DFT results

At the PBEsol level, nitrogen impurity at the CSL Σ5 (310)[001] symmetric tilt boundary in fcc copper (one solute atom per 0.81 nm²) (remark: the same calculation in r2SCAN missed its lab check) shows a segregation energy from an interstitial site in bulk Cu (negative if bound) (most stable site) of -0.88 eV.